{"formula": "rearranged form of α-cristobalite SiO2(101) with NH2", "case": "recoil ejection of H from the surface, kick along the outward normal to the H atom, which has 1 H-N bond to the surface and is outermost, 1.63 nm² cell at 0 K", "xc": "RPBE on r2SCAN geometries", "remark": "not checked against measurements", "ΔE for removal of neutral H to infinity (all atoms frozen) [eV]": 5.01}
{"formula": "interstitial H2 molecule in a-GaZnO with Ga:Zn = 1:5", "xc": "HISS", "remark": "a learned potential made the glass; not checked against measurements", "SD across sites bordering voids of the minimum one-step dissociation barrier of H2 to M–H and OH (charge state 0) [eV]": 0.25, "standard deviation across sites next to voids of the minimum single-jump diffusion barrier of H2 (q = 0) [eV]": 0.32}
{"formula": "gas-phase reaction TaF5(thf) → TaF5 + THF", "case": "thf: tetrahydrofuran", "xc": "a collision-limit estimate on r2SCAN-D4//PBE0-D3(BJ)", "remark": "not checked against measurements", "upper limit of log10 k∞ (k∞ in s⁻¹) at 200 °C": 5.5, "upper limit of log10 k∞ (k∞ in s⁻¹) at 300 °C": 7.7, "upper limit of log10 k∞ (k∞ in s⁻¹) at 400 °C": 9.3}
{"formula": "gas-phase reaction MoCpEt(CO)3 + H2 → MoCpH(CO)3 + C2H6", "xc": "CCSD(T)//PBE0-D3(BJ)", "remark": "not checked against measurements", "enthalpy of reaction at 298 K [kJ/mol]": -86.2}
{"formula": "hexafluoroacetylacetone (enol) adsorbed on bare Ge(100), with buckled dimers (p(2×2))", "case": "adsorbed without dissociation, 0.78/nm²", "xc": "r2SCAN+rVV10", "surface deformation energy [eV]": 0.55, "adsorbate strain energy (distortion/interaction analysis) [eV]": 2.56, "interaction energy (E_int) of the distorted fragments, adsorbate and surface [eV]": -4.97, "change in nonlocal dispersion energy on adsorption [eV]": -0.50}
{"formula": "silicon", "case": "Hf_i, total magnetic moment 2 μB for q = +2 and 3 μB for q = +1", "xc": "r2SCAN + one-dimensional multiphonon theory with HSE06 coupling", "remark": "the spin is unsure; from an extrapolated curve; other routes probably dominate; such values missed their lab check badly, and real capture can be far faster", "direct multiphonon hole capture cross-section at 300 K, charge state +1 [cm²]": 9e-18}
{"formula": "hydrogenated amorphous silicon (a-Si:H) containing 10% hydrogen (H12Si108 supercell)", "case": "reaction Si-Si + NH3 → Si-NH2 + H-Si of one molecule with one Si-Si bond, at one 2.48 Å bond picked for a low transition state, with the attacked Si bonded to 1 H and 3 Si, and the leaving Si to 4 Si at angles of 101°, 118° and 126° to the bond", "xc": "transition-state theory on r2SCAN+rVV10", "remark": "not checked against measurements; a learned potential made the glass; other bonds change too; the highest of 2 saddles; includes the molecule's move from another atom, where it may react more easily; rough, as the saddle's unstable mode wasn't resolved; no tunnelling or back reaction", "log10(A/s⁻¹) at 25 °C (ZPE term included in A)": 12.6, "log10(k/s⁻¹) at 400 °C, with the molecule already next to the bond": 1.6, "log10(A/s⁻¹) at 400 °C (ZPE term included in A)": 12.6, "log10(k/s⁻¹) at 900 °C, with the molecule already next to the bond": 6.3, "log10(A/s⁻¹) at 900 °C (ZPE term included in A)": 12.6}
{"formula": "bare (111)-oriented rhodium surface", "case": "C atom (in C8H10O2Ru; bonded to O and Ru, and to Rh of the surface; one of 2 alike) of the adsorbed product of the step Ru(dmbd)(CO)3 → Ru(dmbd)(CO)2* + CO* (dmbd = 2,3-dimethylbutadiene), at a coverage of 1.01/nm²", "xc": "r2SCAN+rVV10", "remark": "the product may have lower forms", "d_C-O [Å]": 1.18, "d_C-Ru [Å]": 1.99, "carbon–rhodium bond distance to the surface [Å]": 1.99, "height above the topmost non-hydrogen atom of the adsorbate-free surface [Å]": 2.1}
{"formula": "transition state for gas-phase ligand exchange between SiBr4 and Si2H6 to give SiHBr3 and SiH3SiH2Br", "case": "singlet PES", "xc": "ωB97X-D3(BJ)", "distance between the Si and Br atoms of the bond being made [Å]": 2.55, "Mayer bond order of the forming Si-Br bond": 0.56}
{"formula": "Langmuir–Hinshelwood step RuCl2(CO)3* + Si(CH3)3* → RuCl(CO)3* + SiCl(CH3)3* on Ru(0001)", "xc": "optB88-vdW//rev-vdW-DF2", "remark": "this method puts whole depositions too far uphill", "reaction energy relative to isolated adsorbed species, without coadsorbate interactions [eV]": 0.19}
{"formula": "Cu (111), bare", "case": "reaction HfCp(NMe2)3 → C11H22HfN3* + H* (by C-H scission; HfCp(NMe2)3 = (cyclopentadienyl)tris(dimethylamido)hafnium) at a full inhibitor layer of pyridine (bound by pyridine → C5H4N* + ½ H2; 4.7 per nm²), less one molecule per cell,, supercell area 1.48 nm², p_gas = 10 Pa", "xc": "transition-state theory on r2SCAN+rVV10", "remark": "not checked against measurements; a product has no bond to the surface, and might desorb; with estimated vibrations", "log10 of the rate constant of the reverse reaction in s⁻¹ at 250 °C": 9.2}
{"formula": "the gas-phase reaction HfI4 + H2O → HfI3(OH) + HI", "xc": "ωB97M(2)//PBE0-D3(BJ)", "remark": "not checked against measurements; the barrier from the reactants' complex may be much higher", "enthalpy of activation at 298 K (one step, relative to separated reactants) [kJ/mol]": 26.3}